First-principles data

| Formula | Symmetry | Case | Method | Remark | Result |
|---|---|---|---|---|---|
| W2IrRh | I4/mmm | (100) surface, 9.7 Å film | PBEsol | - | electron work function 4.74 eV |
| Fe4Si3Ge | Im-3m | - | HSE06 | doubtful | D(E) averaged from about 0.4 eV below to about 0.4 eV above EF 0.076 states/eV per atom |
| Lu2ScAlO6 | R3 | Zr substituting for Sc, 1 in 4 | HSE06 | - | calculated largest Eg near the Fermi energy 4.068 eV; calculated gap between the highest occupied and lowest unoccupied levels 1.533 eV; total magnetic moment per cell 1 μB; largest on-site spin moment 0.161 μB |
| Sr2AgSn5 | I4mm | - | r²SCAN | - | D(E) averaged from about 0.4 eV below to about 0.4 eV above EF 0.383 states/eV per atom |
| VSn2PtS7Te | Cm | - | r²SCAN | - | ρ 5.004 g cm⁻³; average nearest-neighbor distance 2.440 angstrom; length of lattice vector a 12.35 angstrom; lattice parameter b 7.731 angstrom; c lattice constant 6.869 angstrom; β angle of the conventional unit cell 122.3 deg |
| TaNb2Ge6 | C222 | Bi_Ge (next to 5 Ge, 2 Nb and 3 Ta), dopant: Bi, 16.7% | PBEsol | - | D(E) averaged from about 0.4 eV below to about 0.4 eV above EF 0.388 states/eV per atom |
| ZrTaCoSi2 | I-4m2 | - | PBEsol | - | atomic volume 15.5 Å^3/atom |
| HfZr2Ni3Ga3 | Amm2 | - | r²SCAN | - | ρ 8.947 g cm⁻³; average nearest-neighbor distance 2.560 angstrom; length of lattice vector a 3.418 angstrom; lattice parameter b 11.82 angstrom; c lattice constant 6.855 angstrom; mean Hf–neighbor distance (11 nearest neighbors) 2.822 angstrom |
| DyNiIn2(001) slab | Cmcm | 3.7 Å thick film | PBEsol | - | calculated E_gap 0.00 eV |
| A15 Mo3Pt | - | Pd_Mo, dopant: Pd, 8.33% | LDA | doubtful | D(E) averaged from about 0.4 eV below to about 0.4 eV above EF 0.868 states/eV per atom |
| Sc4SiAsS2 | P2/m | P_As, on 1 of 4 sublattice sites | HSE06 | - | D(E) averaged from about 0.4 eV below to about 0.4 eV above EF 0.218 states/eV per atom |
| MgZr2Ti | P4/mmm | - | MACE-MPA-0 (machine-learned potential) | - | Voigt–Reuss–Hill shear modulus 34.70 GPa; E_VRH 90.35 GPa; c11 147.8 GPa; c12 21.42 GPa; c13 61.49 GPa; c33 99.54 GPa |